NbB3 (space group C2/c, monoclinic); r2SCAN; density: 6.01 g/cm³; energy above competing phases: 95 meV/atom; cohesive energy: 6.74 eV/atom; states at Fermi level: 0.22 per eV per atom
Ir3Sn7 (space group Im-3m); r2SCAN; density: 11.14 g/cm³; energy above competing phases: 23 meV/atom; cohesive energy: 4.63 eV/atom; states at Fermi level: 0.09 per eV per atom
CsAsSe3 (space group P21, monoclinic); r²SCAN+rVV10; density: 4.44 g/cm³; energy above competing phases: -8 meV/atom; cohesive energy: 3.01 eV/atom
AlSiSe (space group R-3m, rhombohedral); r²SCAN+rVV10; density: 3.17 g/cm³; energy above competing phases: -18 meV/atom; cohesive energy: 4.33 eV/atom